{"compound": "Ba2HfO6Zr", "space_group": "P4/mmm", "system": "neutral barium vacancy defect, cell size N_atoms = 30", "method": "GGA-PBE", "mean radial shift ⟨Δr⟩ of the defect's first neighbours (negative if inward) [angstrom]": 0.085, "maximum host-atom displacement Δr_max [angstrom]": 0.111}
{"compound": "O6Pb2TiZr", "space_group": "I4mm", "system": "neutral oxygen vacancy defect (next to 1 Zr), cell size N_atoms = 30", "method": "GGA-PBE", "mean radial shift ⟨Δr⟩ of the defect's first neighbours (negative if inward) [angstrom]": 0.024, "maximum host-atom displacement Δr_max [angstrom]": 0.069}
{"compound": "AlInP2", "space_group": "P-4m2", "system": "neutral indium vacancy defect, cell size N_atoms = 32", "method": "GGA-PBEsol", "mean radial shift ⟨Δr⟩ of the defect's first neighbours (negative if inward) [angstrom]": -0.247, "maximum host-atom displacement Δr_max [angstrom]": 0.329}
{"compound": "alpha-cristobalite O2Si", "space_group": "P4_12_12", "system": "neutral silicon vacancy defect, cell size N_atoms = 24", "method": "GGA-PBEsol", "mean radial shift ⟨Δr⟩ of the defect's first neighbours (negative if inward) [angstrom]": -0.235, "maximum host-atom displacement Δr_max [angstrom]": 0.569}